transition-state theory on rev-vdW-DF2//r2SCAN+rVV10 predicts that the reaction O-WF5* + N2H4 → O-WF4(NHNH2)* + HF (co-reactant's ligand exchange; following O-H* + WF6 → O-WF5* + HF; the grafted W is bonded to one O of the surface) on α-cristobalite SiO2(101) with 4.9 single silanols per nm² (1.63 nm² cell) (remark: r2SCAN+rVV10 missed its lab check on barriers; a higher saddle may lie on the way; a lower path may exist; the products lie above the transition state) has a common logarithm of the barrier-crossing frequency per free site, in s⁻¹, from the gas at 1 Torr and 100 °C of -6.8, a common logarithm of the barrier-crossing frequency per free site, in s⁻¹, from the gas at 1 Torr and 200 °C of -5.8, a common logarithm of the barrier-crossing frequency per free site, in s⁻¹, from the gas at 1 Torr and 300 °C of -5.2, a common logarithm of the barrier-crossing frequency per free site, in s⁻¹, from the gas at 1 Torr and 400 °C of -4.7, a log k (base 10, s⁻¹) referenced to the adsorbed state, T = 100 °C of -5.1 and a log k (base 10, s⁻¹) referenced to the adsorbed state, T = 200 °C of -1.8.